Relaxed structures from a DFT study of the Zn vacancy at the Zn core of the 30° Shockley partial in ZnSe (F-43m)

They can include metastable forms and reference structures, such as a clean host or a free molecule. Learned potentials proposed many of the starting structures, and made any amorphous part.

The defect in the perfect supercell (Se288Zn287, charge -2), relaxed in r2SCAN:
575
Lattice="20.8208 -19.63 0 20.8208 19.63 0 0 0 16.0279" pbc="T T T"
Se 20.819 -17.18 0
Zn 23.13 -16.359 0
Se 16.192 -13.906 0
Se 23.134 -13.906 0
Zn 18.505 -13.09 0
Zn 25.451 -13.081 -0.001
Se 11.566 -10.632 0
Se 18.506 -10.634 0
Se 25.448 -10.633 0
Zn 13.879 -9.816 0
Zn 20.823 -9.817 0
Se 13.88 -7.36 0
Se 20.821 -7.362 0
Se 27.765 -7.358 0.003
Zn 9.251 -6.541 0
Zn 16.195 -6.543 0
Zn 23.142 -6.547 -0.001
Se 9.254 -4.087 0
Se 16.195 -4.089 0
Se 23.138 -4.091 0
Zn 4.619 -3.271 0
Zn 11.567 -3.266 0
Zn 18.512 -3.271 0
Se 4.627 -0.817 0
Se 11.568 -0.815 0
Se 18.509 -0.819 0
Se 25.452 -0.822 -0.001
Se 32.385 -0.824 0.002
Se 39.324 -0.825 -0.001
Zn 6.938 0.006 0
Zn 13.882 0.009 0
Zn 20.826 0 -0.001
Zn 41.628 -0.009 -0.001
Se 6.942 2.457 0
Se 13.882 2.457 -0.001
Se 20.822 2.453 -0.001
Se 27.762 2.451 0
Se 34.699 2.452 0
Zn 9.257 3.288 -0.001
Zn 16.194 3.286 -0.001
Zn 23.136 3.271 -0.001
Zn 30.078 3.265 -0.001
Zn 37.009 3.263 -0.002
Se 9.259 5.732 -0.001
Se 23.134 5.725 -0.001
Se 30.073 5.726 0
Zn 25.445 6.543 0
Zn 32.387 6.54 0
Zn 18.499 6.558 0
Se 25.446 8.998 -0.001
Zn 20.803 9.82 -0.001
Zn 27.757 9.816 0
Zn 13.885 9.941 0.007
Se 27.761 12.271 0
Zn 16.076 13.04 0.007
Zn 23.12 13.085 -0.001
Se 23.132 15.541 -0.001
Zn 33.611 -6.591 1.908
Zn 19.658 -16.365 2.003
Se 19.663 -13.907 2.004
Se 26.608 -13.901 2.003
Zn 15.035 -13.091 2.003
Zn 21.977 -13.088 2.003
Se 15.036 -10.634 2.004
Se 21.977 -10.634 2.004
Se 28.926 -10.625 1.999
Zn 10.408 -9.815 2.003
Zn 17.35 -9.817 2.004
Zn 24.297 -9.814 2.002
Zn 31.255 -9.786 1.976
Se 10.41 -7.359 2.003
Se 17.35 -7.362 2.004
Se 24.291 -7.361 2.005
Se 31.241 -7.348 1.986
Zn 12.723 -6.541 2.003
Zn 19.667 -6.545 2.003
Zn 26.62 -6.548 1.996
Se 5.783 -4.087 2.003
Se 12.724 -4.088 2.003
Se 19.666 -4.091 2.003
Se 26.611 -4.091 2.003
Se 33.535 -4.105 1.986
Zn 8.094 -3.267 2.003
Zn 15.039 -3.268 2.003
Zn 21.985 -3.275 2.002
Zn 28.947 -3.293 1.978
Zn 35.838 -3.305 1.976
Se 1.155 -0.819 2.003
Se 8.098 -0.815 2.003
Se 15.039 -0.817 2.003
Se 21.98 -0.82 2.003
Se 28.92 -0.824 2.003
Se 35.852 -0.829 1.999
Zn 3.464 0 2.003
Zn 10.411 0.009 2.003
Zn 17.354 0.004 2.003
Zn 24.299 -0.005 2.001
Zn 31.24 -0.014 1.995
Zn 38.157 -0.016 1.998
Se 38.168 2.448 2.003
Se 3.471 2.455 2.003
Se 10.412 2.458 2.003
Se 17.352 2.454 2.002
Se 24.292 2.452 2.003
Se 31.229 2.453 2.005
Zn 5.785 3.279 2.003
Zn 12.726 3.288 2.002
Zn 19.665 3.276 2.003
Zn 26.608 3.267 2.002
Zn 33.543 3.263 2.001
Se 12.725 5.731 2
Se 19.664 5.726 2.002
Se 26.604 5.725 2.003
Se 33.542 5.725 2.004
Zn 21.974 6.546 2.003
Zn 28.917 6.542 2.003
Zn 8.105 6.561 1.998
Zn 15.038 6.563 2.002
Se 15.036 8.997 1.998
Se 21.976 8.998 2.002
Se 28.917 8.999 2.003
Zn 17.335 9.826 2.003
Zn 24.284 9.816 2.003
Se 17.35 12.271 1.998
Se 24.291 12.27 2.002
Zn 19.646 13.081 2.002
Zn 26.599 13.088 2.003
Se 19.66 15.539 2
Zn 21.963 16.353 2.002
Se 20.819 -17.179 4.007
Zn 23.131 -16.359 4.007
Se 16.191 -13.908 4.007
Se 23.135 -13.904 4.007
Zn 18.505 -13.091 4.007
Zn 25.453 -13.081 4.006
Se 11.565 -10.632 4.007
Se 18.506 -10.635 4.007
Se 25.452 -10.63 4.007
Zn 13.879 -9.817 4.007
Zn 20.823 -9.817 4.007
Zn 27.776 -9.808 4
Se 13.88 -7.361 4.007
Se 20.82 -7.362 4.008
Se 27.768 -7.358 4.006
Zn 30.103 -6.553 3.982
Zn 9.252 -6.54 4.007
Zn 16.195 -6.543 4.007
Zn 23.141 -6.546 4.007
Se 9.254 -4.087 4.007
Se 16.195 -4.09 4.007
Se 23.137 -4.091 4.007
Se 30.077 -4.092 4.004
Se 37.008 -4.096 4
Zn 4.621 -3.27 4.007
Zn 11.567 -3.267 4.007
Zn 18.511 -3.272 4.007
Zn 25.461 -3.278 4.003
Zn 32.406 -3.297 3.982
Se 4.627 -0.816 4.007
Se 11.569 -0.815 4.007
Se 18.509 -0.819 4.006
Se 25.449 -0.82 4.007
Se 32.386 -0.826 4.006
Se 39.323 -0.824 4.005
Zn 6.939 0.007 4.007
Zn 13.883 0.008 4.007
Zn 20.826 -0.001 4.006
Zn 27.771 -0.01 4.003
Zn 34.699 -0.018 4
Se 34.698 2.448 4.006
Se 6.943 2.458 4.007
Se 13.882 2.456 4.006
Se 20.822 2.452 4.006
Se 27.761 2.451 4.007
Zn 9.258 3.285 4.006
Zn 16.197 3.279 4.007
Zn 23.137 3.271 4.006
Zn 30.077 3.265 4.007
Zn 37.009 3.261 4.006
Se 9.258 5.732 4.005
Se 16.196 5.724 4.006
Se 23.135 5.725 4.006
Se 30.072 5.726 4.007
Zn 18.506 6.549 4.007
Zn 25.446 6.543 4.006
Zn 32.386 6.54 4.007
Zn 11.576 6.564 4.003
Se 11.571 9.006 4.001
Se 18.509 8.996 4.006
Se 25.448 8.998 4.006
Zn 13.891 9.829 3.998
Zn 20.814 9.816 4.007
Zn 27.758 9.816 4.007
Se 13.876 12.272 4.003
Se 20.823 12.269 4.006
Se 27.761 12.271 4.006
Zn 16.184 13.073 3.998
Zn 23.128 13.086 4.007
Se 23.133 15.541 4.006
Zn 18.491 16.344 4.003
Zn 20.81 19.623 4.006
Zn 19.659 -16.365 6.01
Se 19.663 -13.907 6.01
Se 26.608 -13.9 6.011
Zn 15.034 -13.093 6.01
Zn 21.978 -13.088 6.01
Se 15.035 -10.635 6.011
Se 21.979 -10.633 6.011
Se 28.924 -10.627 6.01
Zn 10.408 -9.815 6.01
Zn 17.35 -9.818 6.01
Zn 24.299 -9.814 6.01
Se 10.41 -7.359 6.01
Se 17.349 -7.362 6.011
Se 24.294 -7.36 6.011
Se 31.232 -7.357 6.011
Zn 33.557 -6.552 6.01
Zn 12.723 -6.542 6.01
Zn 19.666 -6.545 6.011
Zn 26.621 -6.547 6.01
Se 5.784 -4.087 6.01
Se 12.724 -4.088 6.011
Se 19.665 -4.091 6.011
Se 26.608 -4.09 6.01
Se 33.54 -4.092 6.01
Zn 8.095 -3.267 6.01
Zn 15.039 -3.269 6.011
Zn 21.985 -3.274 6.011
Zn 28.935 -3.285 6.01
Zn 35.854 -3.292 6.01
Se 1.155 -0.819 6.01
Se 8.098 -0.814 6.01
Se 15.039 -0.817 6.011
Se 21.979 -0.819 6.011
Se 28.918 -0.822 6.01
Se 35.853 -0.826 6.01
Zn 3.465 0 6.01
Zn 10.412 0.009 6.01
Zn 17.354 0.002 6.011
Zn 24.298 -0.004 6.01
Zn 31.239 -0.016 6.01
Zn 38.162 -0.014 6.01
Se 31.229 2.449 6.01
Se 38.168 2.448 6.01
Se 3.471 2.455 6.011
Se 10.413 2.459 6.01
Se 17.353 2.451 6.011
Se 24.291 2.452 6.011
Zn 5.785 3.279 6.01
Zn 12.728 3.285 6.01
Zn 19.666 3.274 6.011
Zn 26.608 3.267 6.01
Zn 33.544 3.261 6.01
Se 12.726 5.73 6.011
Se 19.666 5.723 6.011
Se 26.604 5.725 6.01
Se 33.542 5.723 6.011
Zn 21.976 6.545 6.011
Zn 28.916 6.542 6.01
Zn 8.106 6.556 6.01
Zn 15.042 6.554 6.011
Se 15.04 8.997 6.011
Se 21.98 8.996 6.011
Se 28.916 8.999 6.01
Zn 10.428 9.825 6.01
Zn 17.348 9.817 6.011
Zn 24.287 9.816 6.01
Se 17.352 12.267 6.01
Se 24.293 12.27 6.011
Zn 19.655 13.081 6.011
Zn 26.601 13.089 6.01
Se 19.661 15.538 6.01
Zn 21.967 16.354 6.01
Se 20.819 -17.179 8.014
Zn 23.131 -16.359 8.014
Se 16.192 -13.908 8.014
Se 23.135 -13.904 8.014
Zn 18.505 -13.091 8.014
Zn 25.453 -13.081 8.015
Se 11.565 -10.632 8.014
Se 18.506 -10.635 8.014
Se 25.452 -10.63 8.014
Zn 13.879 -9.816 8.014
Zn 20.823 -9.817 8.014
Zn 27.776 -9.808 8.021
Se 13.88 -7.361 8.014
Se 20.82 -7.362 8.013
Se 27.768 -7.358 8.015
Zn 30.103 -6.553 8.039
Zn 9.252 -6.54 8.014
Zn 16.195 -6.543 8.014
Zn 23.141 -6.546 8.014
Se 9.254 -4.087 8.014
Se 16.195 -4.09 8.014
Se 23.137 -4.091 8.014
Se 30.077 -4.092 8.016
Se 37.008 -4.096 8.02
Zn 4.621 -3.27 8.014
Zn 11.567 -3.266 8.014
Zn 18.511 -3.272 8.014
Zn 25.461 -3.278 8.018
Zn 32.406 -3.296 8.039
Se 4.627 -0.816 8.014
Se 11.569 -0.815 8.014
Se 18.509 -0.819 8.015
Se 25.449 -0.82 8.014
Se 32.386 -0.826 8.015
Se 39.323 -0.824 8.015
Zn 6.939 0.007 8.014
Zn 13.883 0.008 8.014
Zn 20.826 -0.001 8.015
Zn 27.771 -0.01 8.018
Zn 34.699 -0.018 8.021
Se 34.698 2.448 8.014
Se 6.943 2.458 8.014
Se 13.882 2.456 8.015
Se 20.822 2.452 8.015
Se 27.761 2.451 8.014
Zn 9.257 3.285 8.015
Zn 16.197 3.279 8.014
Zn 23.137 3.271 8.015
Zn 30.077 3.265 8.014
Zn 37.009 3.261 8.015
Se 9.258 5.732 8.015
Se 16.196 5.724 8.015
Se 23.135 5.725 8.015
Se 30.072 5.726 8.013
Zn 18.506 6.549 8.014
Zn 25.446 6.543 8.014
Zn 32.386 6.54 8.014
Zn 11.576 6.564 8.018
Se 11.571 9.006 8.02
Se 18.51 8.996 8.015
Se 25.448 8.998 8.015
Zn 13.891 9.829 8.023
Zn 20.814 9.816 8.014
Zn 27.758 9.816 8.014
Se 13.876 12.272 8.018
Se 20.823 12.269 8.015
Se 27.761 12.271 8.014
Zn 16.185 13.073 8.022
Zn 23.128 13.086 8.014
Se 23.133 15.541 8.015
Zn 18.491 16.344 8.018
Zn 20.81 19.623 8.015
Zn 19.658 -16.365 10.018
Se 19.663 -13.907 10.017
Se 26.608 -13.901 10.018
Zn 15.035 -13.091 10.018
Zn 21.977 -13.088 10.018
Se 15.036 -10.633 10.017
Se 21.977 -10.634 10.017
Se 28.926 -10.625 10.022
Zn 10.408 -9.815 10.017
Zn 17.35 -9.817 10.017
Zn 24.297 -9.814 10.02
Zn 31.255 -9.786 10.045
Se 10.41 -7.359 10.018
Se 17.35 -7.362 10.017
Se 24.291 -7.361 10.016
Se 31.242 -7.348 10.035
Zn 12.723 -6.541 10.018
Zn 19.667 -6.545 10.018
Zn 26.62 -6.548 10.025
Se 5.783 -4.087 10.018
Se 12.724 -4.088 10.018
Se 19.666 -4.091 10.018
Se 26.611 -4.091 10.018
Se 33.535 -4.105 10.035
Zn 8.094 -3.267 10.018
Zn 15.039 -3.268 10.018
Zn 21.985 -3.275 10.019
Zn 28.947 -3.292 10.043
Zn 35.838 -3.304 10.045
Se 1.155 -0.819 10.018
Se 8.098 -0.815 10.017
Se 15.039 -0.817 10.018
Se 21.98 -0.82 10.018
Se 28.92 -0.824 10.018
Se 35.852 -0.829 10.022
Zn 3.464 0 10.018
Zn 10.411 0.009 10.018
Zn 17.354 0.004 10.018
Zn 24.299 -0.005 10.02
Zn 31.24 -0.014 10.025
Zn 38.157 -0.015 10.022
Se 38.168 2.449 10.018
Se 3.471 2.455 10.018
Se 10.413 2.458 10.018
Se 17.352 2.454 10.019
Se 24.292 2.452 10.018
Se 31.229 2.453 10.016
Zn 5.785 3.279 10.018
Zn 12.726 3.288 10.019
Zn 19.665 3.276 10.018
Zn 26.608 3.267 10.019
Zn 33.543 3.263 10.019
Se 12.725 5.731 10.021
Se 19.664 5.726 10.02
Se 26.604 5.725 10.018
Se 33.542 5.725 10.017
Zn 21.974 6.546 10.018
Zn 28.917 6.542 10.018
Zn 8.105 6.561 10.023
Zn 15.038 6.563 10.019
Se 15.036 8.997 10.023
Se 21.976 8.998 10.02
Se 28.917 8.999 10.018
Zn 17.335 9.826 10.018
Zn 24.284 9.816 10.018
Se 17.351 12.271 10.022
Se 24.291 12.27 10.019
Zn 19.646 13.081 10.019
Zn 26.599 13.088 10.018
Se 19.66 15.539 10.021
Zn 21.963 16.353 10.019
Zn 33.612 -6.592 10.112
Se 20.819 -17.179 12.021
Zn 23.131 -16.359 12.021
Se 16.192 -13.906 12.021
Se 23.134 -13.905 12.021
Zn 18.505 -13.09 12.021
Zn 25.451 -13.081 12.022
Se 11.566 -10.632 12.021
Se 18.506 -10.634 12.021
Se 25.448 -10.632 12.021
Zn 13.879 -9.816 12.021
Zn 20.823 -9.817 12.021
Zn 27.774 -9.803 12.032
Se 13.88 -7.36 12.021
Se 20.821 -7.362 12.021
Se 27.765 -7.358 12.018
Zn 9.251 -6.541 12.021
Zn 16.195 -6.543 12.021
Zn 23.142 -6.547 12.022
Se 9.254 -4.087 12.021
Se 16.195 -4.089 12.021
Se 23.138 -4.091 12.021
Se 30.094 -4.104 12.023
Se 37.001 -4.105 12.036
Zn 4.619 -3.271 12.021
Zn 11.567 -3.266 12.021
Zn 18.512 -3.271 12.021
Zn 25.465 -3.282 12.025
Se 4.627 -0.817 12.021
Se 11.568 -0.815 12.021
Se 18.509 -0.819 12.021
Se 25.452 -0.822 12.021
Se 32.385 -0.824 12.018
Se 39.324 -0.825 12.022
Zn 6.938 0.006 12.021
Zn 13.882 0.009 12.021
Zn 20.826 0 12.022
Zn 27.776 -0.012 12.025
Zn 34.693 -0.018 12.032
Zn 41.628 -0.008 12.021
Se 6.942 2.457 12.021
Se 13.882 2.457 12.022
Se 20.822 2.453 12.022
Se 27.762 2.451 12.021
Se 34.699 2.452 12.021
Zn 9.257 3.288 12.022
Zn 16.194 3.286 12.022
Zn 23.136 3.271 12.022
Zn 30.078 3.265 12.022
Zn 37.009 3.263 12.022
Se 9.259 5.731 12.022
Se 16.192 5.729 12.024
Se 23.134 5.725 12.022
Se 30.073 5.726 12.021
Zn 25.445 6.543 12.021
Zn 32.387 6.54 12.021
Zn 11.573 6.589 12.025
Zn 18.499 6.558 12.021
Se 11.577 9.015 12.036
Se 18.5 9.003 12.024
Se 25.446 8.998 12.021
Zn 20.803 9.82 12.021
Zn 27.757 9.816 12.021
Zn 13.886 9.942 12.012
Se 20.817 12.271 12.024
Se 27.761 12.271 12.021
Zn 16.076 13.039 12.012
Zn 23.12 13.085 12.022
Se 23.132 15.541 12.022
Zn 18.466 16.338 12.025
Zn 30.131 -6.59 12.121
Zn 32.449 -3.31 12.121
Se 13.81 12.319 12.144
Zn 19.659 -16.363 14.024
Se 19.663 -13.906 14.024
Se 26.605 -13.905 14.024
Zn 15.035 -13.091 14.024
Zn 21.977 -13.087 14.024
Se 15.036 -10.633 14.024
Se 21.977 -10.634 14.024
Se 28.924 -10.632 14.024
Zn 10.408 -9.815 14.024
Zn 17.351 -9.817 14.024
Zn 24.298 -9.814 14.024
Zn 31.227 -9.69 14.024
Se 10.41 -7.359 14.024
Se 17.35 -7.362 14.024
Se 24.291 -7.362 14.024
Se 31.369 -7.312 14.024
Zn 26.625 -6.554 14.024
Zn 12.723 -6.541 14.024
Zn 19.668 -6.545 14.024
Se 33.543 -4.236 14.024
Se 5.783 -4.088 14.024
Se 12.724 -4.088 14.024
Se 19.666 -4.091 14.024
Se 26.615 -4.094 14.024
Zn 8.094 -3.267 14.024
Zn 15.039 -3.268 14.024
Zn 21.986 -3.275 14.024
Zn 28.959 -3.301 14.024
Zn 35.737 -3.31 14.024
Se 1.154 -0.82 14.024
Se 8.098 -0.815 14.024
Se 15.039 -0.817 14.025
Se 21.981 -0.82 14.024
Se 28.924 -0.827 14.024
Se 35.858 -0.824 14.024
Zn 3.463 -0.001 14.024
Zn 10.411 0.01 14.024
Zn 17.353 0.005 14.024
Zn 24.3 -0.006 14.024
Zn 31.247 -0.016 14.024
Zn 38.155 -0.013 14.024
Se 3.469 2.453 14.024
Se 10.413 2.458 14.024
Se 17.352 2.455 14.025
Se 24.293 2.452 14.024
Se 31.23 2.453 14.024
Se 38.171 2.452 14.024
Zn 5.783 3.278 14.024
Zn 12.726 3.293 14.024
Zn 19.664 3.278 14.024
Zn 26.609 3.267 14.024
Zn 33.544 3.263 14.024
Se 12.725 5.733 14.024
Se 19.662 5.728 14.025
Se 26.604 5.725 14.024
Se 33.543 5.726 14.024
Zn 21.971 6.548 14.024
Zn 28.917 6.542 14.024
Zn 8.103 6.563 14.024
Zn 15.032 6.587 14.025
Se 15.019 9.013 14.024
Se 21.974 8.999 14.024
Se 28.916 8.999 14.024
Zn 17.312 9.842 14.024
Zn 24.282 9.816 14.024
Se 17.329 12.281 14.024
Se 24.29 12.27 14.024
Zn 19.62 13.078 14.025
Zn 26.598 13.088 14.024
Se 19.658 15.538 14.024
Zn 21.958 16.352 14.024
Zn 30.13 -6.59 15.926
Zn 32.449 -3.31 15.927
Se 13.81 12.318 15.905
Zn 27.774 -9.803 16.017
Se 30.094 -4.104 16.026
Se 37.001 -4.105 16.012
Zn 25.465 -3.282 16.024
Zn 27.776 -0.012 16.024
Zn 34.693 -0.018 16.017
Se 16.192 5.729 16.025
Zn 11.573 6.589 16.023
Se 11.577 9.015 16.012
Se 18.5 9.003 16.024
Se 20.817 12.271 16.025
Zn 18.466 16.338 16.023
